Computed values

CaTe$_{3}$ [Im$\bar{3}$m]
functional: DFT (PBEsol)
atomic volume: 31.8 Å³/atom

hexagonal antiperovskite Ba$_{3}$SbN
functional: r²SCAN+rVV10
orientation-averaged dn/dp: 26.27 10⁻³ per GPa
maximum stress-optic coefficient: 106.57 per TPa
maximum acousto-optic figure of merit M$_{2}$ for longitudinal waves: 46.3 10⁻¹⁵ s³/kg
maximum Brillouin figure of merit n⁷p²/(ρv): 2500.9 10⁻⁹ m² s/kg

BaSm2NiO5 [Immm]
functional: r2SCAN meta-GGA
formation energy: -3.00 eV/atom

NaCdP [P6$_{3}$/mmc]
functional: r²SCAN, of the electrons alone, at long wavelengths
refractive index anisotropy (Δn): 0.670
n: 3.138

LiTaSiO$_{5}$ [Cc]
functional: r2SCAN meta-GGA
calculated VBM–CBM gap: 4.42 eV

Rb$_{6}$OTe$_{2}$ [P$\bar{3}$m1]
functional: r²SCAN+rVV10
mass density: 4.00 g/cm^3
cohesion energy: 2.64 eV/atom

Na$_{3}$CuO$_{2}$ [Ibam], temperature: 300
functional: Boltzmann equation in PET-MAD (on a structure that the potential relaxed and DFT didn't)
thermal-conductivity-weighted median phonon mean free path at 300 K from the BTE with a machine-learning interatomic potential: 14.4 nm

KB$_{5}$C [Pnma]
functional: G0W0@r²SCAN, before the exciton
calculated E$_{g}$ (G0W0, no excitonic correction): 2.32 eV

Na$_{2}$Li$_{2}$Cu$_{4}$S$_{5}$ [R$\bar{3}$m]
functional: r²SCAN+rVV10
mass density: 3.66 g/cm^3
energy relative to competing phases: 36 meV per atom
cohesion energy: 3.68 eV/atom
N(E$_{F}$): 0.32 per eV per atom

m-LaVO$_{4}$
functional: G0W0@r²SCAN, before the exciton
calculated E$_{g}$ (G0W0, no excitonic correction): 5.71 eV

TlBa$_{2}$NbO$_{6}$ [Fm$\bar{3}$m]
functional: HSE06 hybrid DFT
calculated VBM–CBM gap: 3.82 eV

Cs2LiPS4 [C2/c]
functional: DD-r²SCANH with spin-orbit coupling
calculated VBM–CBM gap: 5.27 eV